Simulation summary

BeIrZr (Pnma) was studied in r2SCAN, from the optical spectrum, where its intraband plasma frequency equals 3.70 eV.

Within PBEsol, Reuss's bound at 300 K, Ni₂ScLuB₈ (Amm2) is found to have a Reuss-averaged bulk modulus at 300 K (PBEsol) of 207.7 GPa.

Within r2SCAN, NaIOF4 (I4) is found to have a theoretical E_g^dir of 6.14 eV.

Within an independent-particle absorption spectrum (r2SCAN+rVV10, shifted to HSE06's gap), InSrCl₃ (Cmc2₁) is found to have a birefringence at a wavelength of 589 nm of 0.019, an index of refraction n for 589 nm light of 1.94 and a theoretical blueshift of the optical absorption onset from the electronic band gap of 0.38 eV.